First-principles data

vdW-DF gives Hf₄ZrS₉Se (P3m1) (remark: doubtful: it includes the strain energy of another functional's geometry) a ΔHf of -1.75 eV/atom. PBEsol predicts that Zr₂ZnO (Cmcm) has a ΔHf of -1.46 eV/atom. RPA@r²SCAN predicts that LiNaSO4 (I-4) (remark: doubtful: it includes the strain energy of another functional's geometry) has a ΔHf of -2.02 eV/atom. r2SCAN predicts that Mn₅Ga (Cmmm) (remark: doubtful: it includes the strain energy of another functional's geometry) has a ΔHf of 0.16 eV/atom. HSE06 gives Sc₃SnO (Pm3̄m) a ΔHf of -1.52 eV/atom. r2SCAN predicts that BiCo₂F₉ (P321) has a ΔHf of -2.22 eV/atom. SevenNet-l3i5 (machine-learned potential) predicts that NbTi₂Te₆ (C2/m) (remark: doubtful: it includes the strain energy of another functional's geometry) has a ΔHf of -0.62 eV/atom. r2SCAN gives cesium tetrafluoromanganate(II) (Cs₂MnF₄) (I4/mmm) (remark: not the ground state) a ΔHf of -2.98 eV/atom. r2SCAN predicts that Fe2Cr3O12 (P21/c) (remark: not the ground state) has a ΔHf of -1.73 eV/atom. PBEsol predicts that HfTi₂Si₃ (C2) has a ΔHf of -0.84 eV/atom. SevenNet-l3i5 (machine-learned potential) gives CdHfF₆ (P3̄) a ΔHf of -3.13 eV/atom. MACE-MPA-0 (machine-learned potential) predicts that CdMn2SSe2 (Imm2) (remark: not the ground state) has a ΔHf of -0.52 eV/atom. r²SCAN+rVV10 gives SbBSe (R3̄m) a ΔHf of 0.50 eV/atom. PET-OMat-S (machine-learned potential) predicts that CrHf2NbN4 (I-4m2) has a ΔHf of -1.24 eV/atom. HSE06 gives BeOsSi (I4mm) a ΔHf of -0.64 eV/atom. PBEsol gives Nb₂TaN₃ (I4/mmm) a ΔHf of -1.17 eV/atom. AM05 gives Cs₃SbO₄ (Imm2) (remark: doubtful: it includes the strain energy of another functional's geometry) a ΔHf of -1.56 eV/atom. r²SCAN+D3(BJ) gives Zr₂HfS₄Se₂ (Cm) a ΔHf of -1.77 eV/atom. r2SCAN predicts that Pt₂SeS (P4/mmm) has a ΔHf of -0.02 eV/atom. optPBE-vdW gives Co₂NiAl₄ (R3̄m) a ΔHf of -0.55 eV/atom. vdW-DF2 predicts that Sr₂ScNbO₆ (P4/mbm) (remark: doubtful: it includes the strain energy of another functional's geometry) has a ΔHf of -3.46 eV/atom. HSE06 predicts that Hf₂Nb₂CN (P3m1) (remark: doubtful: it includes the strain energy of another functional's geometry) has a ΔHf of -0.93 eV/atom. PBEsol gives Ni₂Au₃CuSn₆ (P3̄1m) a ΔHf of -0.24 eV/atom. PET-OMAD-S (machine-learned potential) predicts that Al₄NP₂Sb (P1) has a ΔHf of -0.40 eV/atom. LAK predicts that MgMnPt2N (P4/mmm) (remark: not the ground state; doubtful) has a ΔHf of -0.24 eV/atom. PET-MAD-S 1.6 (machine-learned potential) gives Cs₂PbCl₂At₂ (I4/mmm) a ΔHf of -1.63 eV/atom. N12 predicts that MoCr₂InB₄ (Pmmm) has a ΔHf of -0.42 eV/atom. SevenNet-l3i5 (machine-learned potential) predicts that Fe6Co2Pt3Ni (Amm2) has a ΔHf of -0.19 eV/atom. PBEsol predicts that Ni2P2O7 (C2/m) has a ΔHf of -1.70 eV/atom. PBEsol predicts that HfZr₃P₄ (P3̄m1) has a ΔHf of -1.47 eV/atom. optB86b-vdW predicts that MgZrSi₂O₇ (C2) (remark: doubtful: it includes the strain energy of another functional's geometry) has a ΔHf of -3.18 eV/atom. SCAN gives BeZnSn₂As₄ (I4̄2m) a ΔHf of -0.21 eV/atom.